First-principles data

A Si_Ga center (site 2 of 3) in Al3Ga4CuLa2 (C222) (1-in-12 replacement) was studied in PET-OMAD-S (machine-learned potential), where its substitution energy E_sub equals 0.26 eV.
Sn substituting for Ti (site 2 of 3) in Ti3TaGa2N2 (P3m1) (1 in 12) was studied in PBEsol, where its substitution energy E_sub equals 4.38 eV.